First-principles data

Task: estimate the LDA result for Se in Pm-3m (remark: doubtful: it includes the strain energy of another functional's geometry).
Answer: energy relative to the C2/m structure -4.35 meV/atom

Q: What does PBE give for bridgmanite (MgSiO3) in Pnma (remark: doubtful: it includes the strain energy of another functional's geometry)?
A: The energy relative to the C2/m structure is -32.18 meV/atom.

Q: What does PET-OMAD-S (machine-learned potential) give for MgAg2 in Cmcm?
A: The energy relative to the C2/m structure is -67.46 meV/atom.

Task: estimate the PBEsol+D3(BJ) result for InTe in P-6m2.
Answer: energy relative to the C2/m structure 36.88 meV/atom

Task: estimate the PBE result for InGa in R-3m.
Answer: energy relative to the C2/m structure -1.62 meV/atom

Task: estimate the r²SCAN result for TiO in P63/mmc (remark: doubtful: it includes the strain energy of another functional's geometry).
Answer: energy relative to the C2/m structure 51.84 meV/atom

Task: estimate the PBE result for MnFe3 in P4/mmm (remark: doubtful: it includes the strain energy of another functional's geometry).
Answer: energy relative to the C2/m structure -60.82 meV/atom

Task: estimate the PBEsol result for ordered Zr0.5Ti0.5N in R-3m (remark: doubtful: it includes the strain energy of another functional's geometry).
Answer: energy relative to the C2/m structure -3.16 meV/atom